Computed values

| Formula | Space group | Case | Functional | Remark | Result |
|---|---|---|---|---|---|
| adsorbate-free Ta(110) | - | surface Ta atom (bonded to 10 Ta, and to 2 C and Mg of the adsorbate; 0.3 Å above the adsorbate-free surface's top heavy atom; one of 3 alike) beside reacted MgCp2 (split into C10H8Mg (on Ta) and 2 × H (on Ta)), adsorption density 0.81 nm⁻² | r²SCAN on r²SCAN+rVV10 geometries | other products may be lower | Bader charge of Ta (ground state) 0.31 e; Bader charge of Ta (with the core hole, counting its charge) -0.40 e; range of the initial-state Ta 4f7/2 shifts over the like atoms (highest less lowest) 0.40 eV |
| adsorbate-free Ir(111) | - | Ta atom (in C8H24N4Ta; bonded to 4 N, and to 2 Ir of the surface) of the adsorbed product of the step Ta(NMe2)5 → Ta(NMe2)4* + NMe2*, adsorption density 0.98 nm⁻² | r²SCAN on r²SCAN+rVV10 geometries | the product may have lower forms | Bader charge of Ta (ground state) 2.31 e; Bader charge of Ta (with the core hole, counting its charge) 1.84 e; adsorbate's gain of Bader electrons with the core hole (which overstates the charge transfer) 1.15 |
| HfB2 | P6/mmm | Ta on Hf's site | r2SCAN | - | Bader charge of Ta 1.46 e; magnetic moment of Ta 0 μB; relaxation volume -2.7 Å³; shortest Ta-B distance 2.50 Å; shortest Ta-Hf distance 3.13 Å |
| bare, distorted (100) surface of cubic TaN | - | surface Ta atom (bonded to 5 N, and to F of the adsorbate; 0.5 Å below the adsorbate-free surface's top heavy atom) beside reacted CH3F (split into CH3 (on Ta) and F (on Ta)), adsorption density 0.65 nm⁻² | r²SCAN on r²SCAN+rVV10 geometries | the thin slab distorts; the surface is metastable, as it has a lower form; other products may be lower | Bader charge of Ta (ground state) 2.22 e; Bader charge of Ta (with the core hole, counting its charge) 1.73 e |